First-principles data

| crystal | symmetry | system | functional | remark | result |
|---|---|---|---|---|---|
| Rb$_2$CoNi$_2$S$_4$ | Fmmm | neutral native S interstitial, 36-atom simulation cell | HISS | - | calculated max. energy gap near E$_F$ 2.856 eV; calculated energy of the lowest unoccupied state relative to the highest occupied state 2.856 eV; cell spin magnetic moment 4 μB; highest spin moment of any atom 1.064 μB |
| RbKScSbTe$_4$ | P2/m | - | DFT-LDA | - | formation energy -0.94 eV/atom |
| CaTaNO2 | I4/mcm | - | HSE06 hybrid DFT | - | unit-cell parameter a 5.460 Å; c lattice constant 8.130 Å; crystal density 7.319 g/cm³; average nearest-neighbor distance ⟨d$_{NN}$⟩ 2.102 Å; smallest interatomic separation 2.007 Å |
| Cu$_2$SnTe$_3$ | Cm | Se replacing Te (next to 3 Cu and 1 Sn), site fraction 1/15 | HSE06 hybrid DFT | - | D(E) averaged from about 0.4 eV below to about 0.4 eV above E$_F$ 0.043 states/eV per atom |
| BiSbTe3 | Pmn21 | - | DFT-LDA | doubtful | electron band mass 0.21 m_e |
| La$_3$Al$_4$Ge$_2$ (010) | C2/m | 6.5 Å thick | HSE06 hybrid DFT | - | D(E) averaged from about 0.2 eV below to about 0.2 eV above E$_F$ 0.484 states/eV per atom |
| TaW$_4$N$_5$ | P$\bar{6}$m2 | neutral N monovacancy (site 3 of 3), 40-atom simulation cell | v2-sregTM | - | D(E) averaged from about 0.4 eV below to about 0.4 eV above E$_F$ 0.410 states/eV per atom |
| LiCu$_2$TaSe$_2$S$_2$ | P2 | - | r2SCAN meta-GGA | - | bulk modulus B$_0$ 24 GPa |
| LiAlSe₂ | No. 115 | - | AFQMC | - | cohesive energy E$_c$ 3.878 eV/atom |
| A-type Ho$_2$O$_3$ (0001) | - | 11.5 Å thick | PBEsol+U | not the ground state | conduction band minimum below the vacuum level 2.50 eV |
| ordered Sn$_{0.5}$Ge$_{0.5}$O$_2$ | Cmmm | Al replacing Sn, with 25% aluminum | HSE06 hybrid DFT | - | calculated max. energy gap near E$_F$ 2.793 eV; calculated energy of the lowest unoccupied state relative to the highest occupied state 0.000 eV; highest spin moment of any atom 0.245 μB |
| Hf7C2N5 | I4/mmm | - | r2SCAN+SOC | doubtful: it includes the strain energy of another functional's geometry | formation energy -1.71 eV/atom |
| YScSe$_2$ | P$\bar{3}$m1 | - | r2SCAN meta-GGA | - | D(E) averaged from about 0.4 eV below to about 0.4 eV above E$_F$ 0.599 states/eV per atom |
| Sr$_3$Mg$_2$In$_9$ | C2/m | Si replacing In (8-fold site), site fraction 1/18 | r2SCAN meta-GGA | - | ΔE$_{sub}$ 1.08 eV |
| TiFe$_2$Rh | - | slab model of the (110) surface, ~8 Å thick, outermost Fe replaced by Os | PBEsol+SOC | - | WF 4.55 eV |
| UNiPt4 | F-43m | - | r2SCAN meta-GGA | - | volume per atom 16.8 Å³ per atom |
| purple plague (AuAl2) | Fm-3m | Ni substituting for Al, 1 in 16 | r2SCAN meta-GGA | - | D(E) averaged from about 0.4 eV below to about 0.4 eV above E$_F$ 0.364 states/eV per atom |
| Ba5Zn4Ga | P4/mmm | (110) surface, 11.3 Å film | HSE06 hybrid DFT | - | D(E) averaged from about 0.2 eV below to about 0.2 eV above E$_F$ 0.709 states/eV per atom |
| Sc$_4$TeSe$_3$Cl$_4$ | Fmm2 | - | HSE06+D3 | - | E$_{mix}$ (ref. ScSeCl and ScTeCl, both Pmmn) 11.69 meV atom⁻¹ |
| Hf$_6$Zr$_2$C$_4$N | C2/m | - | HSE06 hybrid DFT | - | E$_{mix}$ (ref. Hf$_8$C$_4$N and Zr$_8$C$_4$N, both R$\bar{3}$m) -1.577 meV atom⁻¹ |
| TiGe$_3$O$_8$ | P2/m | neutral Ti monovacancy, 48-atom simulation cell | HSE06 hybrid DFT | - | calculated max. energy gap near E$_F$ 2.199 eV; calculated energy of the lowest unoccupied state relative to the highest occupied state 0.324 eV; cell spin magnetic moment 4 μB; highest spin moment of any atom 0.796 μB |
| CdSnSiO$_5$ | C2/c | neutral Cd monovacancy, 48-atom simulation cell | DFT (PBEsol) | - | cell spin magnetic moment 2 μB; highest spin moment of any atom 0.456 μB |
| ordered In$_{0.25}$Ga$_{0.75}$As$_{0.75}$Sb$_{0.25}$ | P3m1 | Ge replacing Ga (next to 1 As and 3 Sb), site fraction 1/12 | r2SCAN meta-GGA | - | unit-cell parameter a 4.175 Å; c lattice constant 13.72 Å; ⟨d$_{NN}$⟩ (dopant site, 4-fold coordination) 2.605 Å; volumetric strain based on volume per atom 0.575 % |
| Pb$_3$SnS$_2$Se$_2$ | Pmm2 | P replacing Se (next to 6 Pb), site fraction 1/8 | r2SCAN meta-GGA | - | calculated energy of the lowest unoccupied state relative to the highest occupied state 0.000 eV |
| InBP$_2$ | P3m1 | Cd replacing In (site 1 of 2), site fraction 1/8 | WC | - | D(E) averaged from about 0.4 eV below to about 0.4 eV above E$_F$ 0.160 states/eV per atom |
| BaRh2In | P63/mmc | (10-10) surface, 8.0 Å film | r2SCAN+D3(BJ)-ATM | - | E$_{surf}$ 1.41 J/m^2 |
| RbZnP (11$\bar{2}$0) | P6$_3$/mmc | 4.1 Å thick | optPBE-vdW | - | ionization energy 2.86 eV |
| NiAs-type AlP | P6$_3$/mmc | - | DFT-LDA | - | D(E) averaged from about 0.4 eV below to about 0.4 eV above E$_F$ 0.199 states/eV per atom |
| ordered MgW$_{0.5}$Mo$_{0.5}$O$_3$ | R3 | N replacing O (site 2 of 2), site fraction 1/24 | DFT (PBEsol) | doubtful: the cell isn't fully relaxed | ΔE$_{sub}$ 2.05 eV |
| AgCd$_2$GaSe$_4$ | Pm | Si replacing Ga, site fraction 1/4 | r2SCAN meta-GGA | - | ΔE$_{sub}$ 1.59 eV |
| YbRu$_2$Si$_2$ | I4/mmm | - | DFT (PBEsol) | - | formation energy -0.81 eV/atom |
| Y2Pd2Ga | P4/mbm | (100) surface, 11.2 Å film | r2SCAN meta-GGA | - | E$_{surf}$ 1.39 J/m^2 |